gaseous BBr3(OMe2) (name: tribromo(dimethyl ether)boron) was studied in B2GP-PLYP-D3(BJ)//ωB97X-D3(BJ) (remark: not checked against measurements), where its vertical IE equals 9.40 eV, its first adiabatic ionization energy equals 8.98 eV, its adiabatic electron affinity EA_ad (anion fragments into a weakly bound complex) equals 2.03 eV and its vertical detachment energy of the anion (weakly bound fragments) equals 5.13 eV.

Within ωB97M-V//ωB97X-D3(BJ), the gas-phase dissociation TeEtF⁺ → TeEt + F⁺ (remark: not checked against measurements) is found to have a fragmentation energy at 0 K of 12.66 eV.

Within harmonic transition-state theory on RPBE//rev-vdW-DF2, the reaction Ta(CH3)3Cl2* + Al* → Ta(CH3)3Cl* + AlCl* on Al-terminated Al3Ta(110) (remark: an adsorbed state has a lower form, perhaps behind a barrier; the path may rise further; only an estimate, as no saddle converged) is found to have a log10 of the forward rate constant in s⁻¹ at 200 °C, per site at unit coverages of 6.3, a log10 of the forward rate constant in s⁻¹ at 300 °C, per site at unit coverages of 7.1 and a log10 of the forward rate constant in s⁻¹ at 400 °C, per site at unit coverages of 7.7.

an unbroken, regular Zn-O bond in the vicinity of the a-SiO2-on-a-InGaZnO4 interface (model no. 2) (0.1 Å into the amorphous SiO2 from interface 1, total charge 0, reaction: Zn-O + H2 → Zn-H + H-O) was studied in RPBE + transition-state theory with a kT/h prefactor (remark: one path at one site in one model; may include a change elsewhere in the stack; not checked against measurements), where its base-10 logarithm of the zero-point-corrected forward rate in s⁻¹ at 125 °C equals -4.5, its base-10 logarithm of the zero-point-corrected forward rate in s⁻¹ at 400 °C equals 2.9, its log10 of the ZPE-corrected reverse rate constant in s⁻¹ at 125 °C equals -2.8 and its log10 of the ZPE-corrected reverse rate constant in s⁻¹ at 400 °C equals 3.8.

bcc W(110) with one adsorbed F atom per cell (114 Å² surface cell) was studied in PBEsol + Boltzmann transport (remark: the same calculation in r2SCAN missed its lab check), where its complement of the specularity parameter, 1 - p (0 for specular scattering) equals 0.254, its dρ/d(1/t) per surface in the thick-film limit, averaged over transport directions equals 3.41 μΩ cm nm, its thickness-normalized surface resistivity contribution, Δρ·t per surface, thick film, [001] current direction equals 4.04 μΩ cm nm, its thickness-normalized surface resistivity contribution, Δρ·t per surface, thick film, [1-10] current direction equals 2.78 μΩ cm nm, its diffuse surface scattering cross section per defect equals 22.1 Å² and its excess ρ·t over the clean surface for a normalized defect density of 1 nm⁻² equals 2.97 μΩ cm nm.

An In atom (neighbours O at 2.04, 2.16, 2.31 and 2.41 Å; nearest metal Zn at 3.22 Å; 1.83 Å from the defect) with the most spin in its sphere at an O vacancy (charge +1; the missing O was bonded to 1 In and 3 Zn; nearest metals In at 1.8 Å, Zn at 1.9 Å, Zn at 2.2 Å, Zn at 2.6 Å and Zn at 3.3 Å) in amorphous InZnO_x (In/Zn = 1/1) was studied in HSE06 on r2SCAN geometries (remark: a learned potential made the glass; it may ionize in a larger cell; this form is never the stable one in HSE06), where its spin-up minus spin-down s-electron count in the atomic PAW sphere equals 0.140 electrons, its α minus β p-electron population in the atom's PAW sphere equals 0.075 electrons and its d contribution to the atomic spin moment inside the PAW sphere equals 0.003 electrons.

Within r²SCAN, an In atom (bonded to 4 O; to 5 O without the defect; 2.46 Å from the defect) at an O vacancy holding one H (charge +1; as H on metal; the missing O was bonded to 2 In and 1 Ga; nearest metals Ga at 1.9 Å, In at 2.1 Å, In at 2.5 Å, Ga at 3.3 Å and In at 3.7 Å) in low-density amorphous InGaZnO4 (4.75 g/cm³) (remark: such values missed their lab check, which had only other elements; a learned potential made the glass) is found to have a quadrupole coupling constant C_Q of ¹¹⁵In of -192 MHz and an asymmetry parameter of the nuclear quadrupole interaction of 0.66.

MeCHO adsorbed on amorphous Si2N2O with 1.7 NH2, 3.4 OH and 3.4 NH per nm² (coverage 0.85 per nm², reacted: C2H6NO (with NH2 from the surface, on Si)) was studied in HSE06-D3//r2SCAN+rVV10 (remark: not checked against measurements; one small patch, and a learned potential made the glass; the surface is metastable, as it has a lower form; other products may be lower), where its ΔE_ads, reactive, from the gas phase (exothermic < 0) equals -1.36 eV.

The etch step *TiF2 + *O + HF(g) + H2O(g) → *TiF2-F + *O-H + H2O(g) (HF splitting its H-F bond over TiF2 and O, with H2O as the proton's relay) on fluorinated anatase TiO2(101), with 5.2 terminal F and 5.2 bridging F per nm² (1.16 nm² cell) was studied in r2SCAN+rVV10 (remark: not checked against measurements; a higher saddle may lie on the way; the product is barely a minimum; the saddle covers only a later part of the step; the saddle covers only part of the step), where its reverse barrier height referenced to the adsorbed products equals 0.03 eV.

the gas-phase reaction SiF3(O2CH) → SiF3 + O2CH was studied in a collision-limit estimate on ωB97M(2)//PBE0-D3(BJ) (remark: not checked against measurements), where its log10 k_∞ (s⁻¹), upper bound, 200 °C equals -38.9, its log10 k_∞ (s⁻¹), upper bound, 300 °C equals -28.8 and its log10 k_∞ (s⁻¹), upper bound, 400 °C equals -21.7.

dissociation of adsorbed CCCC into 2 adsorbed C2 on the Si-terminated TaSi2(10-12) surface was studied in harmonic transition-state theory on r2SCAN+rVV10//rev-vdW-DF2 (remark: the same calculation in rev-vdW-DF2 missed its lab check on barriers), where its base-10 logarithm of the forward reaction rate constant in s⁻¹ at 200 °C equals -2.5, its base-10 logarithm of the forward reaction rate constant in s⁻¹ at 300 °C equals 0.4, its base-10 logarithm of the forward reaction rate constant in s⁻¹ at 400 °C equals 2.3 and its base-10 logarithm of the per-site reverse rate constant in s⁻¹ at 300 °C and unit coverages equals 9.7.

the gas-phase ion-pair formation e⁻ + Ir(CO)(PMe3) → Ir(CO)⁻ + PMe3⁺ + e⁻ was studied in B2GP-PLYP-D3(BJ)//ωB97X-D3(BJ) (remark: not checked against measurements; includes a large, rough spin-orbit shift), where its reaction threshold energy from thermochemistry at 0 K equals 8.71 eV.